{"compound": "InF3 surface with (01-12) orientation", "system": "ligand transfer F* + SiBr4 → Br* + SiFBr3, which hands Br to a top In atom (originally bonded to 6 F), A = 1.17 nm² per surface cell", "method": "RPBE//r2SCAN+rVV10", "remark": "not checked against measurements", "adsorption energy before reaction (negative if bound) [eV]": 0.36, "reaction energy ΔE = E(separated products) − E(separated reactants) [eV]": -0.83, "energy of reaction from the isolated reactants to the adsorbed products, without desorption [eV]": -0.22, "energy of the desorbed gaseous product relative to its adsorbed state [eV]": -0.61}
{"compound": "bare (110) face of rutile TiO2", "system": "reaction H2 → H* + H* (dissociative adsorption), lateral cell area of 1.15 nm²", "method": "rev-vdW-DF2//r2SCAN+rVV10", "remark": "not checked against measurements; sensitive to the slab's thickness", "adsorption energy before reaction (negative if bound) [eV]": -0.15}
{"compound": "Si(100)-(2×1), with one F on each dimer atom", "system": "etch step (*Si)2(*SiF)SiF + H2O(g) → (*Si)2SiF(OH) + *SiHF (H2O breaking the Si-Si dimer bond), 1.18 nm² cell", "method": "r2SCAN+rVV10", "remark": "not checked against measurements", "reactant adsorption energy (negative if bound) [eV]": -0.61}
{"compound": "α-cristobalite SiO2(101) with 4.9 single silanols per nm²", "system": "reaction La-O-H* + AlMe3 → La-O-AlMe2* + CH4 (next cycle's ligand exchange; following O-H* + LaCp3 → O-La(C5H5)2* + CpH and then O-La(C5H5)2* + H2O → O-La(C5H5)(OH)* + CpH and then O-La(C5H5)(OH)* + H2O → O-La(OH)2* + CpH; the grafted La is bonded to two O and two OH of the surface), 1.63 nm² cell", "method": "RPBE//r2SCAN+rVV10", "remark": "not checked against measurements; the starting surface has a lower form", "reactant adsorption energy (negative if bound) [eV]": -0.70, "reaction energy after byproduct desorption, relative to the separated reactants [eV]": -1.31, "reaction energy from separated reactants to separated products at the most favorable site found [eV]": -1.40, "E(adsorbed products before desorption) − E(separated reactants) [eV]": -1.26, "energy change on desorption of the product molecule (adsorbed → gas) [eV]": -0.05}